Simulation summary

Q: What does HSE06 give for rhombohedral Ir1 Rb1 S2 (#160)?
A: The highest zone-centre vibration of the computed cell is 372.8 cm⁻¹.